## Sc3PtAu2Si2Sb in Imm2
DFT-r2SCAN results
shear modulus: 53 GPa
elastic modulus: 137 GPa

## Mg4HfN4 in I-4
DFT-r2SCAN results
enthalpy of formation: -0.98 eV atom⁻¹

## NbS2 in C2/m
r2SCAN+rVV10 results
density: 4.45 g cm⁻³
signed distance to the hull of all other phases (positive above): 42 meV/atom
E_coh per atom: 5.47 eV atom⁻¹
total density of states (TDOS) at EF: 0.47 per eV per atom
expt.: NbS2 (phase not stated): density 4.6 g/cm³, cohesive energy 5.68 eV per atom

## CsInSb4 in Pnma, temperature: 300
Boltzmann equation in PET-MAD, on a structure that the potential relaxed and DFT didn't results
mean phonon thermal conductivity κph at 300 K from the Peierls-Boltzmann equation with a learned interatomic potential: 1.08 W/m-K
phonon thermal conductivity in the direction of highest conductivity at 300 K from Boltzmann transport calculations with an ML potential: 2.17 W/m-K
κL along the lowest-κ direction at 300 K (MLIP, BTE): 0.53 W/m-K
anisotropy factor κ_lat(max)/κ_lat(min) at T = 300 K from the BTE with MLIP force constants: 4.11
directionally averaged lattice thermal conductivity κL of the isotopically pure crystal at 300 K from the phonon BTE with an ML potential: 1.09 W/m-K
MLIP-predicted mean relative line width of the phonon modes at 300 K from the Peierls-Boltzmann equation: 1.34 %

## K2BaCu2O3 in Amm2, temperature: 300
Boltzmann equation in the hybrid HSE06 results
average lattice thermal conductivity at 300 K from the Boltzmann transport equation (HSE06): 1.47 W/m-K
phonon thermal conductivity κph in the direction where it is lowest, from the Boltzmann equation with HSE06 at 300 K: 1.22 W/m-K
lattice thermal conductivity anisotropy ratio κ_max/κ_min at 300 K (BTE, HSE06): 1.43
mean relative phonon linewidth at 300 K (HSE06): 3.6 %
off-diagonal share of the phonon thermal conductivity at 300 K calculated with HSE06: 20 %

## TiSeO4 in Pna21
HSE06, on the structure from r2SCAN+rVV10, of the electrons alone, at long wavelengths results
birefringence Δn calculated with HSE06: 0.167
HSE06 refractive index: 2.199

## Cr2AlGe3 in C2, double counting: fixed, bands: r2scan, kelvin: 600
r2SCAN+DMFT at 600 K with a fixed double counting results
resistivity change with the assumed scattering rate scaled by 0.1: 30 %
electronic contribution to the thermal conductivity of the paramagnetic phase at 600 K (DMFT): 3.7 W/m-K

## CaGa2P2 in R-3m, temperature: 300
Boltzmann equation in PET-MAD, on a structure that the potential relaxed and DFT didn't results
mean phonon thermal conductivity κph at 300 K from the Peierls-Boltzmann equation with a learned interatomic potential: 9.70 W/m-K
phonon thermal conductivity in the direction of highest conductivity at 300 K from Boltzmann transport calculations with an ML potential: 9.92 W/m-K
κL along the lowest-κ direction at 300 K (MLIP, BTE): 9.27 W/m-K
anisotropy factor κ_lat(max)/κ_lat(min) at T = 300 K from the BTE with MLIP force constants: 1.07
directionally averaged lattice thermal conductivity κL of the isotopically pure crystal at 300 K from the phonon BTE with an ML potential: 9.92 W/m-K
MLIP-predicted mean relative line width of the phonon modes at 300 K from the Peierls-Boltzmann equation: 1.00 %